{"formula": "Ba2YInTe5", "sg": "P21", "case": "neutral Ba vacancy (site 2 of 2), 36-atom cell", "xc": "r²SCAN", "remark": "doubtful: the moment doesn't fit the electron count, so bands are partly filled on this k-mesh", "net spin moment of the cell [μB]": 1.306, "largest spin moment on one atom [μB]": 0.314}
{"formula": "Fe3Co2Pd", "sg": "P4/mmm", "xc": "LDA (VWN)", "density of states within about 0.4 eV of the Fermi level [states/eV per atom]": 0.876, "spin polarisation near the Fermi level [%]": -55.31, "largest spin moment on one atom [μB]": 2.821}
{"formula": "KSbO2", "sg": "C2/c", "xc": "HSE", "calculated smallest direct gap [eV]": 2.852}
{"formula": "Ge5Si3", "sg": "P3m1", "case": "neutral missing Ge atom (site 3 of 5), supercell size: 32 atoms, chemical potential limit: Si-rich", "xc": "GGA-PBE", "formation energy [eV]": 2.25}
{"formula": "Ti3Cu2Al", "sg": "Pmmn", "xc": "GGA-PBE", "remark": "doubtful: it includes the strain energy of another functional's geometry", "formation energy [eV per atom]": -0.17}
{"formula": "WP", "case": "(100) thin film, around 9 angstroms thick, outermost phosphorus swapped out for nitrogen", "xc": "GGA-PBE", "work function [eV]": 4.72}
{"formula": "MgO", "sg": "Fm-3m", "case": "neutral O vacancy, 32-atom cell, O-rich", "xc": "LDA", "remark": "doubtful: it includes the strain energy of another functional's geometry", "formation energy [eV]": 7.54}
{"formula": "InGa3P2Sb2", "sg": "Cm", "xc": "GGA-PBEsol", "volume [Å³ per atom]": 25.4}
{"formula": "Fe4Ni3PdB8", "sg": "Cm", "xc": "MACE-MPA-0 (machine-learned potential)", "bulk modulus [GPa]": 219}
{"formula": "Ga3PAsSb(1 0 0) slab", "sg": "Imm2", "case": "film 4.1 angstroms in thickness", "xc": "GGA-PBE", "ionization potential [eV]": 4.72}
{"formula": "α-Sn", "sg": "Fd-3m", "case": "(110) surface, 11.5 Å film, hydrogen-capped", "xc": "LDA", "ionization potential [eV]": 4.44}
{"formula": "NbWSe3S", "sg": "Cm", "case": "two-dimensional crystal, 1-layer-thick film", "xc": "PBE+D3(BJ)", "density of states within about 0.2 eV of the Fermi level [states/eV per atom]": 0.669}
{"formula": "rock-salt ZrN", "sg": "Fm-3m", "xc": "rVV10", "remark": "doubtful: it includes the strain energy of another functional's geometry", "formation energy [eV per atom]": -1.78, "experiment": "formation enthalpy = -365.5 kJ/mol (B1)"}
{"formula": "SnSi2Ge3", "sg": "I-4m2", "xc": "GGA-PBEsol", "lattice constant a [Å]": 4.050, "lattice constant c [Å]": 17.25}
{"formula": "Hf2SSeTe2", "sg": "P3m1", "xc": "PBE+D3(BJ)", "lattice constant a [Å]": 3.697, "lattice constant c [Å]": 13.14}
{"formula": "2H-SnS2", "sg": "P-3m1", "xc": "PBE+D3(BJ)", "volume [Å³ per atom]": 22.5}
{"formula": "NbB2", "sg": "Cmmm", "xc": "GGA-PBEsol", "volume [Å³ per atom]": 9.1}
{"formula": "In3GaAl2N6", "sg": "P3m1", "case": "neutral F interstitial defect, 36-atom supercell, referenced to the pure elements", "xc": "SevenNet-l3i5 (machine-learned potential)", "formation energy [eV]": -1.66}
{"formula": "BaMg2", "sg": "P63/mmc", "xc": "r²SCAN", "remark": "doubtful: it includes the strain energy of another functional's geometry", "formation energy [eV per atom]": -0.07, "experiment": "formation enthalpy = -6.4 kJ/mol, or -0.022 eV/atom (Laves phase)"}
{"formula": "hcp Lu(0001) slab", "case": "film 5.5 angstroms in thickness", "xc": "r²SCAN", "density of states within about 0.2 eV of the Fermi level [states/eV per atom]": 2.444}
{"formula": "GaAl4P5(11-20) slab", "sg": "R3m", "case": "film 3.9 angstroms in thickness", "xc": "r²SCAN", "remark": "doubtful: it includes the strain energy of another functional's geometry", "surface energy [J/m²]": 0.81}
{"formula": "ZrTa2C3", "sg": "P-3m1", "xc": "LDA", "density of states within about 0.4 eV of the Fermi level [states/eV per atom]": 0.303}
{"formula": "GaNbS2Se2", "sg": "Pm", "xc": "SevenNet-l3i5+D3(BJ) (machine-learned potential)", "remark": "without LO-TO splitting", "highest zone-center phonon frequency [cm⁻¹]": 313}
{"formula": "GeSiO4", "sg": "Cmmm", "case": "Cl-for-O substitution (next to 2 Ge and 1 Si), on 1 of 16 sublattice sites", "xc": "r²SCAN", "substitution energy [eV]": 8.11}
{"formula": "In2Ga2S2TeSe", "sg": "P31m", "xc": "PET-OMat-S+D3(BJ) (machine-learned potential)", "volume [Å³ per atom]": 26.7}
{"formula": "GeBi2Te4", "case": "neutral Bi on the Ge site in a sheet, 28-atom simulation cell, biaxially strained in-plane by +1%", "xc": "vdW-DF-C09", "remark": "doubtful", "work function [eV]": 4.52}
{"formula": "NbV3O8", "sg": "C222", "xc": "SevenNet-l3i5 (machine-learned potential)", "remark": "doubtful: the cell and its end members may not have kept one structure", "energy of mixing from NbO2 and VO2 in the I41/amd structure [meV/atom]": -86.03}
{"formula": "W3Ni", "sg": "Pm-3m", "xc": "optB88-vdW", "remark": "doubtful: it includes the strain energy of another functional's geometry", "formation energy [eV per atom]": 0.18}
{"formula": "BaSrNBr", "sg": "R3m", "case": "C-for-N substitution, on 1 of 7 sublattice sites", "xc": "GGA-PBE", "net spin moment of the cell [μB]": 0.999, "largest spin moment on one atom [μB]": 0.311}
{"formula": "HfSnTe2Se2", "case": "sheet", "xc": "WC", "density of states within about 0.4 eV of the Fermi level [states/eV per atom]": 0.286}
{"formula": "SrN2", "sg": "I4/mmm", "case": "neutral H interstitial defect, 24-atom supercell", "xc": "GGA-PBE", "density of states within about 0.4 eV of the Fermi level [states/eV per atom]": 0.516}
{"formula": "SnO2", "sg": "Cmmm", "case": "Ga-for-Sn substitution (site 2 of 2), 1-in-8 doping, with -2.4% equibiaxial strain parallel to (110)", "xc": "SevenNet-0+D3(BJ) (machine-learned potential)", "substitution energy [eV]": 0.89}